Calculated properties

Crystal  Space group  Theory  Remark  Total magnetic moment per atom [Bohr magnetons per atom]
rhombohedral tungsten disulfide  -  r2SCAN+D4  -  0.00
half-Heusler LaPdBi  -  r2SCAN+rVV10  -  0.00
half-Heusler MgCuBi  -  DFT-r2SCAN  -  0.00
Ba3Tm2O5Cl2  I4/mmm  DFT-r2SCAN  4f moments left out  0.00